DFT results

Ga6AsSb5 in Cm, Al on the Ga site (site 6 of 6), substitution level 1/18 / DFT-r2SCAN / ΔE_sub -0.06 eV
MnSe in R-3m, neutral Mn monovacancy, supercell size: 28 atoms, chemical potential limit: Se-rich / DFT (LDA) (remark: doubtful: it includes the strain energy of another functional's geometry) / formation energy -0.08 eV